crystal  system  theory  remark  ΔV_vac relative to the unmodified surface, referenced to the bulk-like potential in the slab interior [eV]
Cl-terminated Si(100)-(2×1), one Cl per dimer atom, after substituting F for 0.8 Cl per nm²  periodic surface cell, 1.18 nm² in area  RPBE//r2SCAN+rVV10  r2SCAN+rVV10 missed its lab check on level shifts  0.05
initially bare α-quartz SiO2(0001), closed by siloxane bridges, after replacing 1.4 O per nm² by 2 Cl each  1.44 nm² cell  r2SCAN+rVV10  a rebuilt layer, which a real surface needn't reach  0.05
F-substituted a-HfO₂ (initially bare, 2.5 O nm⁻² replaced, 2 F for each)  periodic surface cell, 1.20 nm² in area  r2SCAN+rVV10  a rebuilt layer, which a real surface needn't reach; one patch of a glass that a learned potential made  0.16
amorphous Si₃N₄ with NH₂ and NH (rearranged, 2.6 NH₂/nm² replaced by Cl)  periodic surface cell, 1.16 nm² in area  rev-vdW-DF2//r2SCAN+rVV10  one patch of a glass that a learned potential made  0.86
hydroxylated monoclinic ZrO2(-111), with 4.5 bridging OH per nm², after replacing 3.0 OH per nm² by Br  1.33 nm² cell  HSE06//r2SCAN+rVV10  -  1.26
initially bare amorphous Al2O3, after adsorbing 2.7 HCl per nm²  1.11 nm² cell  HSE06//r2SCAN+rVV10  a rebuilt layer, which a real surface needn't reach; one patch of a glass that a learned potential made  0.07
AlN(10-10), with one OH on each top Al and one H on each top N, after replacing 2.2 OH per nm² by Cl  0.93 nm² cell  HSE06//r2SCAN+rVV10  the starting surface has a lower form  0.62